EAM (force field) gives Ni$_{6}$PtPd$_{3}$ (Pm) (Pm-ordered, unlike-pair fraction 18%) an energy relative to the Pm order with 54% unlike pairs of -19.26 meV/atom.